Computed values

CCSD(T)//ωB97X-D3(BJ) predicts that the reaction RhCl(NH2)(g) + e⁻ → Rh(NH2)(g) + Cl⁻(g) (remark: not checked against measurements; a ground state's spin is unsure) has a thermochemical threshold energy at 0 K of -0.04 eV.
ωB97M-V//ωB97X-D3(BJ) predicts that the splitting of a free, rearranged RuH2F2⁺ ion into neutral RuHF2 and a singly charged hydrogen cation (remark: not checked against measurements) has a dissociation energy at 0 K of 6.82 eV.
PBEsol ΔSCF on r2SCAN geometries gives a pair made of an aluminum-site vacancy and aluminum-site boron in wurtzite AlN (charge -3, atom: N with 3 Al at 1.78 to 1.79 Å, 2.1 Å from the defect) (remark: such values missed their lab check) a core-level N 1s binding-energy shift (relative to the perfect crystal) of -2.96 eV.
optB88-vdW//r2SCAN+rVV10 gives the reaction O-H* + SiMe3(NMe2) → O-SiMe3* + HNMe2 (SiMe3(NMe2) = (dimethylamino)trimethylsilane) on OH-terminated amorphous Al2O3 (7.2 OH nm⁻²) (1.11 nm² cell) (remark: r2SCAN+rVV10 missed its lab check on barriers; a higher saddle may lie on the way; one patch of a glass that a learned potential made; the saddle may be that of another motion; the slab has a lower form) an activation barrier (from the adsorbed state) of 0.76 eV and a transition-state energy (relative to the separated reactants) of -0.51 eV.
HSE06 on r2SCAN+rVV10 geometries predicts that polar orthorhombic (Pca21) HfO2 with In on 6.25% of the cation sites and Nb on 6.25% of the cation sites (stress-free, one quasi-random Hf28In2Nb2O64 cell, uniform polarization reversal through the tetragonal structure) (remark: the tetragonal structure is distorted) has a theoretical band gap (at the transition state) of 4.74 eV.
B2GP-PLYP-D3(BJ)//ωB97X-D3(BJ) gives gaseous WCl2Br2⁻ (quartet, anion of: dibromodichlorotungsten) (remark: the doublet is spin-contaminated, so the true gap may differ much) an electronic energy of the doublet relative to the quartet of 0.32 eV.
rev-vdW-DF2 predicts that atomic carbon incorporated interstitially just below the Si-terminated (111) facet of CoSi2 (2.0 C atoms/nm², most stable site 2.58 to 5.16 Å deep) (remark: a whole plane shifted sideways, so it may depend on the slab's size; metastable, as a structure with a displaced host atom lies lower) has a height of C above the clean surface's top atoms of -5.25 Å, a distance from C to the nearest Si of 1.79 Å, a distance from C to the nearest Co of 1.82 Å and a Bader charge of C of -1.75 e.
r2SCAN meta-GGA predicts that sulfur on Sc sites in the Al3Sc(111) / Ti-terminated TiN(111) coincidence interface (most stable site, one solute atom per 0.87 nm², matched at 1:4 surface cells, rotated by 0°, TiN strained by -3.4% and -3.4%) (remark: an idealized interface, with no sites tried inside the TiN) has a shortest S-Ti distance from the solute of 2.40 Å, a shortest S-Al distance from the solute of 2.94 Å, a Bader charge of the S solute of -1.44 e, a Hirshfeld magnetic moment of the S solute of 0.00 μB and a Voronoi volume of the S solute of 16.2 Å³.
r2SCAN+rVV10 gives CH2F2-adsorbed α-cristobalite SiO2 (101) surface, 4.9 single silanol groups/nm² (coverage 0.61 per nm², intact) a net Bader charge on the adsorbate of 0.00 e and a vacuum level shift on adsorption of -0.01 eV.
harmonic transition-state theory on r2SCAN+rVV10//rev-vdW-DF2 gives the reaction Si3H8* → SiH3SiH2* + SiH3* on Si-terminated Mo3Si(110) (remark: the same calculation in rev-vdW-DF2 missed its lab check on barriers; an earlier saddle may be higher; it probably has a faster way to split) a log10 of the forward rate constant in s⁻¹ (200 °C) of 7.7, a log10 of the forward rate constant in s⁻¹ (300 °C) of 8.6, a log10 of the forward rate constant in s⁻¹ (400 °C) of 9.3 and a log10 of the reaction probability per collision from the gas (300 °C) of 0.0.
r2SCAN-D4//ωB97X-D3(BJ) gives the gas-phase dissociative electron attachment e⁻ + W(CO)(NH3) → W(NH3)⁻ (as loosely held pieces) + CO (remark: not checked against measurements) a thermochemical threshold energy at 0 K of 1.61 eV.
r2SCAN on r2SCAN+rVV10 geometries gives intact adsorbed acetic acid on fluorinated (-111) face of monoclinic-phase HfO2 carrying 18.3 fluorine atoms per square nanometer (coverage 0.76 per nm²) (remark: the surface is metastable, as it has a lower form; a bond of the surface opens) a shift of the vacuum level by the adsorbate (relative to the adsorbate-free surface) of -0.78 eV.
ωB97M-V/SMD//B3LYP-D4 with 12 explicit outer waters plus a DLPNO-CCSD(T) correction found without them predicts that the aqueous equilibrium [HfCl2(OH)2(H2O)2] ⇌ [HfCl2(OH)3(H2O)]⁻ + H⁺ (remark: the same calculation in ωB97M-V/SMD missed its lab check; the method's mean absolute error on like measurements is 1.9 log units) has a pKa at 25 °C of 4.6.
ωB97X-D3(BJ) predicts that the gas-phase oxidative addition WCp2 + HCl → WHCp2Cl has an activation entropy at 298 K and 1 bar (from separated reactants, singlet path) of -161.0 J/(mol K) and a zero-point contribution to the activation enthalpy (from separated reactants, singlet path) of 8.6 kJ/mol.
rev-vdW-DF2 gives CHCHC adsorbed on Rh(111) with an N precoverage of 4.0 nm⁻² (1.01 nm² cell) a net Bader charge on the adsorbate of -0.41 e, a work function change on adsorption of -0.46 eV and a highest harmonic wavenumber of the adsorbate of 3025 cm-1.
LAK on r2SCAN geometries gives a Zn atom (bonded to 4 O; 2.55 Å from the defect) at an O vacancy holding two H (charge 0; as two H on metals; the missing O was bonded to 3 In and 1 Zn; nearest metals Zn at 2.1 Å, In at 2.2 Å, In at 2.3 Å, In at 2.5 Å and Zn at 3.1 Å) in amorphous 4:2:3 indium-gallium-zinc oxide (remark: such values missed their lab check; a learned potential made the glass) a quadrupole coupling C_Q of ⁶⁷Zn of 13.8 MHz.